Compound, Symmetry, Case, Functional, Remark, Result
monoclinic Cu2SiS3, -, +3% biaxial strain in the (001) plane, GGA-PBEsol, doubtful, mean electronic dielectric constant ε_∞ 9.294; isotropically averaged refractive index n(λ → ∞) 3.049
Cs2ThBr2I4, "C2/m, monoclinic", -, GGA-PBEsol, -, mean electronic dielectric constant ε_∞ 3.734; isotropically averaged refractive index n(λ → ∞) 1.932
Cd6MgS7, "R3m, rhombohedral", -, GGA-PBEsol, doubtful, mean electronic dielectric constant ε_∞ 6.004; isotropically averaged refractive index n(λ → ∞) 2.450
BiSbNb2O8, "I-4, tetragonal", -, r²SCAN, -, mean electronic dielectric constant ε_∞ 6.408; isotropically averaged refractive index n(λ → ∞) 2.531; birefringence (n_e − n_o) -0.180
Rb2HfBr6, "Fm-3m, cubic", -, GGA-PBEsol, -, mean electronic dielectric constant ε_∞ 3.532; isotropically averaged refractive index n(λ → ∞) 1.879; birefringence (n_e − n_o) 0.000
Ba2Sr4ZrO8, "I4/mmm, tetragonal", -, r²SCAN, -, mean electronic dielectric constant ε_∞ 3.492; isotropically averaged refractive index n(λ → ∞) 1.869; birefringence (n_e − n_o) -0.001
CdGa2Se2Te2, "C2, monoclinic", -, r²SCAN, -, mean electronic dielectric constant ε_∞ 7.587; isotropically averaged refractive index n(λ → ∞) 2.754
Rb5NaH6, "P-62m, hexagonal", -, r²SCAN, -, mean electronic dielectric constant ε_∞ 2.737; isotropically averaged refractive index n(λ → ∞) 1.654; birefringence (n_e − n_o) 0.015
ScSb2S4Br, "C2/m, monoclinic", -, GGA-PBEsol, -, mean electronic dielectric constant ε_∞ 10.55; isotropically averaged refractive index n(λ → ∞) 3.248
InGaSeS, Pm, -, r²SCAN, doubtful, mean electronic dielectric constant ε_∞ 7.022; isotropically averaged refractive index n(λ → ∞) 2.650
LuGa3SiGe3O14, C2/m, -, GGA-PBEsol, -, mean electronic dielectric constant ε_∞ 4.747; isotropically averaged refractive index n(λ → ∞) 2.179
Ba6MgZnO8, R32, -, r²SCAN, -, mean electronic dielectric constant ε_∞ 3.912; isotropically averaged refractive index n(λ → ∞) 1.978; birefringence (n_e − n_o) 0.010
Cs2Sb2STe3, "P1, triclinic", -, r²SCAN+D4, -, mean electronic dielectric constant ε_∞ 5.892; isotropically averaged refractive index n(λ → ∞) 2.427
Rb2PdO2, "Cmc21, orthorhombic", -, GGA-PBEsol, doubtful, mean electronic dielectric constant ε_∞ 4.585; isotropically averaged refractive index n(λ → ∞) 2.141
Mg3Hg2ZnS6, "P3m1, trigonal", -, GGA-PBEsol, doubtful, mean electronic dielectric constant ε_∞ 6.294; isotropically averaged refractive index n(λ → ∞) 2.509
Rb2Li2ZnCdSe4, "C222, orthorhombic", -, AM05, -, mean electronic dielectric constant ε_∞ 5.120; isotropically averaged refractive index n(λ → ∞) 2.263